We ran r²SCAN+rVV10 on Ni2MnSe6 (#12) and found that its Mn quadrupolar coupling constant C_Q (absolute value) is 7.62 MHz and its frequency of the uppermost Mn NQR line is 2.20 MHz.
We ran DFT-r2SCAN on stibiocolumbite (NbSbO4) and found that its Sb quadrupolar coupling constant C_Q (absolute value) is 449 MHz and its frequency of the uppermost Sb NQR line is 133 MHz.
We ran r²SCAN+rVV10 on ordered Cs0.5K0.5GaBr4 (#148) and found that its K quadrupolar coupling constant C_Q (absolute value) is 0.152 MHz, its frequency of the uppermost K NQR line is 0.076 MHz, its electric field gradient V_zz at Ga is -0.72 ×10²¹ V/m², its (V_xx − V_yy)/V_zz at the Ga site is 0.00, its Ga quadrupolar coupling constant C_Q (absolute value) is 2.97 MHz and its frequency of the uppermost Ga NQR line is 1.49 MHz.
We ran r²SCAN+U on Rb2CrF6 (#225) and found that its Cr quadrupolar coupling constant C_Q (absolute value) is 40.0 MHz, its frequency of the uppermost Cr NQR line is 20.0 MHz, its electric field gradient V_zz at F is 8.63 ×10²¹ V/m² and its (V_xx − V_yy)/V_zz at the F site is 0.45.
We ran DFT-r2SCAN on TiNb2V2B6 (Cmmm) and found that its Nb quadrupolar coupling constant C_Q (absolute value) is 17.3 MHz, its frequency of the uppermost Nb NQR line is 2.87 MHz, its electric field gradient V_zz at V is 1.40 ×10²¹ V/m², its (V_xx − V_yy)/V_zz at the V site is 0.28, its V quadrupolar coupling constant C_Q (absolute value) is 1.77 MHz and its frequency of the uppermost V NQR line is 0.375 MHz.
We ran DFT-r2SCAN on trirutile Li2GeF6 and found that its Ge quadrupolar coupling constant C_Q (absolute value) is 6.77 MHz and its frequency of the uppermost Ge NQR line is 1.13 MHz.
We ran DFT-r2SCAN on NiPtZn2 (#139) and found that its Zn quadrupolar coupling constant C_Q (absolute value) is 6.35 MHz and its frequency of the uppermost Zn NQR line is 1.91 MHz.
We ran DFT-r2SCAN on CsAm(SO4)2 (#147) and found that its S quadrupolar coupling constant C_Q (absolute value) is 4.81 MHz and its frequency of the uppermost S NQR line is 2.40 MHz.